N6SiSr7 (space group Pbcn, No. 60); r2SCAN; theoretical minimum vertical gap between the valence and conduction bands: 1.69 eV
Zn2VO4 (space group Imma); HSE06; theoretical minimum vertical gap between the valence and conduction bands: 2.97 eV